Simulation summary

Task: estimate the r²SCAN+rVV10 result for a capacitor stack at 0 V (film: wurtzite Al₀.₇₅Sc₀.₂₅N (0001), both electrodes: B-terminated ZrB₂ (0001)) (8 cation planes thick, ordered alloy with zigzag chains of the rarer cation, AlB2-type ZrB2 strained to fit the film, abrupt single-domain model, at the interface that the polarization points away from) (remark: not checked against measurements).
Answer: areal density of Sc(film)–Zr(electrode) contacts 2.8 per nm², minimum Sc(film)–Zr(electrode) interatomic distance d_min 3.64 Å and mean interfacial bond length between film Sc and electrode Zr 3.64 Å

Q: What does r²SCAN+rVV10 give for the ZrN/Al₀.₆₇Sc₀.₃₃N/ZrN stack in short circuit ((0001)-oriented wurtzite film, N-terminated (111) electrodes) (t = 8 cation layers, cation-ordered alloy (minority species in zigzag chains), ZrN (B1) strained to lattice-match the film, abrupt monodomain model, P directed away from this interface) (remark: not checked against measurements; an electrode reconstructed)?
A: The areal density of Sc(film)–Zr(electrode) contacts is 7.2 per nm², the minimum Sc(film)–Zr(electrode) interatomic distance d_min is 3.36 Å and the mean interfacial bond length between film Sc and electrode Zr is 3.36 Å.